Relaxed structures from a DFT study of these cases, among others:
- the reaction Sn(OCH3)3* + F* + CH3OH(g) → Sn(OCH3)4* + HF(g) at a top Sn atom (originally bonded to 6 F) on SnF4(001)
- the reaction Sn(OCH3)4* → Sn vacancy + Sn(OCH3)4(g) at a top Sn atom (originally bonded to 6 F) on SnF4(001)
- the reaction Sn* + 4 F* → Sn vacancy + SnF4(g) at a top Sn atom (originally bonded to 6 F) on SnF4(001)
- the reaction Sn* + 4 F* + 4 CH3OH(g) → Sn vacancy + Sn(OCH3)4(g) + 4 HF(g) at a top Sn atom (originally bonded to 6 F) on SnF4(001)
- the etch reaction SnF4(s) + 4 CH3OH(g) → Sn(OCH3)4(g) + 4 HF(g) of bulk SnF4 (I4/mmm)
- the reaction Sn(OCH3)3* + F* + Si(CH3)3(OCH3)(g) → Sn(OCH3)4* + SiF(CH3)3(g) at a top Sn atom (originally bonded to 6 F) on SnF4(001)
- the reaction Sn* + 4 F* + 4 Si(CH3)3(OCH3)(g) → Sn vacancy + Sn(OCH3)4(g) + 4 SiF(CH3)3(g) at a top Sn atom (originally bonded to 6 F) on SnF4(001)
- a top Sn atom (originally bonded to 6 F) carrying 3 OCH3 (the surface has 3 F fewer) on SnF4(001)

They can include metastable forms and reference structures, such as a clean host or a free molecule. Learned potentials proposed many of the starting structures, and made any amorphous part.

A slab (C4F116H12O4Sn30), relaxed in r2SCAN+rVV10 with the first 40 atoms held:
166
Lattice="12.8433 0 0 0.0001 12.8432 0 0 0 30" pbc="T T F"
F 6.421 -0.001 6
F 2.568 1.284 6
F 11.558 2.568 6
F 7.705 3.852 6
F 3.853 5.136 6
F 0 6.421 6
F 8.99 7.705 6
F 5.137 8.99 6
F 1.284 10.274 6
F 10.274 11.558 6
Sn 6.421 -0.001 7.871
F 4.495 0.642 7.851
F 10.916 0.641 7.852
Sn 2.568 1.284 7.872
F 0.641 1.926 7.852
F 7.064 1.926 7.851
Sn 11.558 2.568 7.872
F 3.21 3.21 7.852
F 9.632 3.211 7.852
Sn 7.705 3.852 7.872
F 5.779 4.495 7.852
F 12.201 4.494 7.852
Sn 3.852 5.137 7.872
F 1.926 5.779 7.852
F 8.348 5.779 7.852
Sn -0.001 6.421 7.871
F 4.495 7.063 7.851
F 10.916 7.063 7.852
Sn 8.99 7.705 7.872
F 0.642 8.347 7.852
F 7.063 8.348 7.852
Sn 5.137 8.989 7.872
F 3.21 9.632 7.852
F 9.633 9.632 7.852
Sn 1.284 10.274 7.872
F 5.779 10.916 7.852
F 12.201 10.916 7.852
Sn 10.274 11.558 7.872
F 1.927 12.2 7.852
F 8.348 12.2 7.852
F 0.003 0.005 9.802
F 6.422 0 9.759
F 2.571 1.281 9.761
F 8.984 1.292 9.841
F 11.56 2.567 9.763
F 1.29 3.84 9.793
F 7.703 3.852 9.761
F 3.856 5.137 9.762
F 10.265 5.13 9.793
F -0.001 6.42 9.761
F 6.422 6.423 9.804
F 2.573 7.707 9.783
F 8.985 7.702 9.762
F 5.137 8.991 9.761
F 11.556 8.994 9.79
F 1.286 10.278 9.762
F 7.694 10.275 9.83
F 10.271 11.563 9.761
F 5.139 2.557 9.863
F 3.859 11.565 9.852
Sn 0 -0.001 11.691
F 10.915 0.638 11.703
Sn 8.988 1.285 11.732
F 0.67 1.916 11.719
F 3.2 3.179 11.715
F 9.604 3.219 11.72
Sn 1.286 3.852 11.682
F 5.798 4.488 11.713
F 12.202 4.492 11.669
Sn 10.277 5.137 11.682
F 1.934 5.775 11.669
F 8.345 5.766 11.714
Sn 6.42 6.42 11.692
F 4.498 7.078 11.711
F 10.91 7.068 11.676
Sn 2.564 7.705 11.672
F 0.639 8.354 11.673
F 7.042 8.356 11.716
Sn 11.554 8.992 11.68
F 3.224 9.622 11.699
F 9.632 9.64 11.683
Sn 7.704 10.276 11.721
F 12.199 10.918 11.685
F 5.793 10.959 11.748
Sn 3.853 11.555 11.743
F 1.936 12.232 11.719
F 8.313 12.214 11.725
F 4.53 0.626 11.769
F 7.048 1.883 11.759
Sn 5.136 2.565 11.754
F 8.984 1.246 13.622
F 5.133 2.595 13.641
F 11.537 2.574 13.58
F 1.275 3.864 13.569
F 3.848 5.078 13.623
F 10.298 5.16 13.567
F -0.001 6.431 13.62
F 6.424 6.418 13.578
F 2.546 7.695 13.557
F 8.981 7.775 13.628
F 11.558 9 13.569
F 1.29 10.305 13.614
F 7.728 10.311 13.608
F 3.826 11.511 13.629
F 10.235 11.547 13.632
F 0 12.836 13.58
F 2.816 1.236 13.828
F 7.666 3.665 13.77
F 5.197 9.173 13.761
F 6.205 0.082 14.236
F 0.668 1.84 15.405
F 8.256 5.79 15.392
F 4.605 7.062 15.377
F 10.808 0.679 15.518
Sn 11.622 2.561 15.466
F 12.345 4.463 15.544
Sn 3.88 5.189 15.508
F 1.974 5.929 15.55
Sn 0 6.439 15.509
F 10.876 6.975 15.544
Sn 8.957 7.681 15.514
F 0.492 8.413 15.54
Sn 1.27 10.298 15.5
F 12.219 11.028 15.511
Sn 10.239 11.549 15.518
F 9.774 3.447 15.57
F 5.729 4.314 15.612
F 7.114 8.56 15.605
Sn 5.116 9.066 15.649
F 3.072 9.353 15.577
F 9.758 9.574 15.629
F 2.126 12.154 15.619
Sn 2.66 1.316 15.708
F 2.985 3.344 15.675
Sn 7.732 3.791 15.657
F 8.266 11.948 15.721
Sn 6.379 0.033 16.123
O 7.591 1.829 16.323
O 5.191 11.035 16.294
O 4.634 1.216 16.417
F 11.64 2.51 17.347
F 3.902 5.243 17.389
F 12.841 6.434 17.384
F 8.945 7.624 17.39
F 1.237 10.298 17.383
F 10.385 11.616 17.398
H 8.918 0.717 17.508
F 2.104 1.255 17.517
C 8.464 1.701 17.516
H 9.246 2.449 17.479
F 7.712 4.335 17.473
F 5.13 8.508 17.461
H 3.529 10.467 17.465
C 4.391 11.118 17.54
C 4.747 1.959 17.694
H 4.036 2.777 17.704
H 4.046 12.139 17.658
H 5.753 2.365 17.756
H 7.209 10.593 18.009
O 6.642 12.626 18.035
H 7.875 1.837 18.416
H 4.99 10.817 18.39
H 4.557 1.286 18.525
C 7.361 11.519 18.574
H 8.431 11.725 18.616
H 6.988 11.364 19.588

A slab (C4F116H12O4Sn30), relaxed in r2SCAN+rVV10 with the first 40 atoms held:
166
Lattice="12.8433 0 0 0.0001 12.8432 0 0 0 30" pbc="T T F"
F 6.421 -0.001 6
F 2.568 1.284 6
F 11.558 2.568 6
F 7.705 3.852 6
F 3.853 5.136 6
F 0 6.421 6
F 8.99 7.705 6
F 5.137 8.99 6
F 1.284 10.274 6
F 10.274 11.558 6
Sn 6.421 -0.001 7.871
F 4.495 0.642 7.851
F 10.916 0.641 7.852
Sn 2.568 1.284 7.872
F 0.641 1.926 7.852
F 7.064 1.926 7.851
Sn 11.558 2.568 7.872
F 3.21 3.21 7.852
F 9.632 3.211 7.852
Sn 7.705 3.852 7.872
F 5.779 4.495 7.852
F 12.201 4.494 7.852
Sn 3.852 5.137 7.872
F 1.926 5.779 7.852
F 8.348 5.779 7.852
Sn -0.001 6.421 7.871
F 4.495 7.063 7.851
F 10.916 7.063 7.852
Sn 8.99 7.705 7.872
F 0.642 8.347 7.852
F 7.063 8.348 7.852
Sn 5.137 8.989 7.872
F 3.21 9.632 7.852
F 9.633 9.632 7.852
Sn 1.284 10.274 7.872
F 5.779 10.916 7.852
F 12.201 10.916 7.852
Sn 10.274 11.558 7.872
F 1.927 12.2 7.852
F 8.348 12.2 7.852
F 0.006 0.006 9.798
F 2.571 1.281 9.761
F 8.981 1.294 9.837
F 11.56 2.568 9.763
F 1.29 3.841 9.792
F 7.702 3.852 9.761
F 3.856 5.137 9.762
F 10.264 5.129 9.791
F 0 6.419 9.761
F 6.42 6.423 9.802
F 2.575 7.707 9.79
F 8.984 7.701 9.762
F 5.138 8.992 9.762
F 11.557 8.993 9.789
F 1.287 10.278 9.762
F 7.693 10.275 9.819
F 10.271 11.562 9.762
F 6.422 12.842 9.759
F 5.141 2.556 9.863
F 3.857 11.567 9.854
Sn 12.841 -0.001 11.687
F 10.914 0.639 11.692
Sn 8.987 1.285 11.728
F 0.671 1.916 11.72
F 3.202 3.184 11.711
F 9.6 3.22 11.718
Sn 1.287 3.853 11.681
F 5.798 4.489 11.713
F 12.203 4.494 11.669
Sn 10.276 5.137 11.68
F 1.934 5.777 11.674
F 8.344 5.764 11.712
Sn 6.42 6.421 11.691
F 4.497 7.077 11.715
F 10.914 7.066 11.673
Sn 2.565 7.707 11.679
F 0.638 8.351 11.673
F 7.04 8.357 11.71
Sn 11.555 8.991 11.679
F 3.225 9.624 11.702
F 9.632 9.637 11.675
Sn 7.704 10.275 11.709
F 12.205 10.915 11.681
F 5.792 10.959 11.746
Sn 3.853 11.557 11.745
F 1.934 12.229 11.726
F 8.312 12.214 11.72
F 4.532 0.626 11.766
F 7.048 1.883 11.758
Sn 5.136 2.566 11.755
F 8.988 1.242 13.618
F 5.134 2.604 13.641
F 11.531 2.575 13.569
F 1.277 3.868 13.568
F 3.844 5.074 13.628
F 10.3 5.16 13.565
F 0.004 6.441 13.629
F 6.424 6.42 13.577
F 2.548 7.7 13.565
F 8.989 7.762 13.613
F 11.559 8.996 13.568
F 1.288 10.267 13.621
F 7.727 10.304 13.595
F 3.823 11.518 13.633
F 10.248 11.54 13.608
F 12.834 12.832 13.575
F 2.829 1.261 13.807
F 7.662 3.657 13.775
F 5.179 9.176 13.761
F 6.19 0.104 14.221
F 0.673 1.867 15.379
F 8.257 5.785 15.386
F 4.589 7.065 15.367
F 10.822 0.67 15.506
Sn 11.619 2.557 15.454
F 12.335 4.462 15.536
Sn 3.88 5.188 15.512
Sn 12.842 6.432 15.517
F 10.877 6.976 15.548
Sn 8.957 7.676 15.5
Sn 1.263 10.292 15.507
F 12.201 11.002 15.518
Sn 10.233 11.547 15.495
F 2.035 12.187 15.525
F 9.769 3.439 15.563
F 5.727 4.311 15.618
F 1.971 5.92 15.559
F 0.498 8.406 15.579
F 7.117 8.562 15.57
Sn 5.122 9.059 15.65
F 3.08 9.377 15.633
F 9.746 9.573 15.608
F 8.263 11.966 15.635
Sn 2.656 1.317 15.686
F 2.998 3.338 15.692
Sn 7.728 3.787 15.662
Sn 6.39 0.025 16.105
O 7.582 1.829 16.337
O 5.213 11.022 16.294
O 4.623 1.167 16.422
H 3.414 11.685 17.166
F 11.643 2.503 17.335
F 3.906 5.248 17.393
F 12.834 6.412 17.393
F 8.932 7.631 17.377
F 5.19 8.46 17.45
F 1.243 10.359 17.388
F 10.314 11.617 17.379
H 8.952 0.734 17.497
F 2.082 1.223 17.488
C 8.476 1.708 17.519
H 9.236 2.478 17.48
F 7.715 4.343 17.474
C 4.317 11.169 17.466
C 4.723 1.875 17.719
H 4.057 2.731 17.72
H 7.558 10.636 17.718
H 5.745 2.224 17.83
H 4.066 10.194 17.867
O 6.76 12.578 17.994
H 4.838 11.739 18.225
H 7.894 1.821 18.426
H 4.459 1.196 18.524
C 7.352 11.377 18.494
H 8.297 11.628 18.979
H 6.675 10.924 19.222
